- C16H14FeN6S4 (P-1, triclinic): r²SCAN+rVV10 (remark: without LO-TO splitting) highest zone-center phonon 3331 cm-1
- LiCoAsO4 (Pnma): r²SCAN+U (remark: without LO-TO splitting) highest zone-center phonon 882 cm-1
- GaI3 (P21/c): r²SCAN+rVV10 (remark: without LO-TO splitting) highest zone-center phonon 269 cm-1
- CsUO3Cl (P2_1/m, monoclinic): r²SCAN (remark: without LO-TO splitting) highest zone-center phonon 837 cm-1